Calculated properties

Ba2NiWO6 (Fm-3m) | PBE+U | E_f: -2.61 eV per atom
HfZrTi2N4 (Cmmm), (001) biaxial strain, ε∥ = +4.5%, ε⊥ = 0 | r2SCAN | mean NN distance: 2.254 Å | d_min(Zr–first shell): 2.298 Å | longest Zr bond length in the first coordination shell: 2.336 Å
InScO3 (R32) | LDA | theoretical lowest direct bandgap: 3.060 eV
ScBi2S4I (P4/mmm) | PET-MAD-S 1.6 (machine-learned potential) (remark: without LO-TO splitting) | highest phonon wavenumber at q = 0 (without LO–TO splitting): 280 cm^-1
FeCoB2 (I-4m2) | r2SCAN | magnetization M: 0.45 μ_B/atom
LuTaO4 (P-4m2), at a pressure of 3 GPa | PBE0@PBE | theoretical bandgap energy: 5.21 eV
SrLiSn (P63/mmc), +0.5% biaxial strain in the (0001) plane | MACE-MPA-0 (machine-learned potential) | strain energy: 0.335 meV per atom | average in-plane stress (tensile positive): 0.367 GPa
CrNbS4 (P-6m2), (0001) biaxial strain, ε = +1% | rev-vdW-DF2 (remark: doubtful) | average volume per atom: 18.1 A^3/atom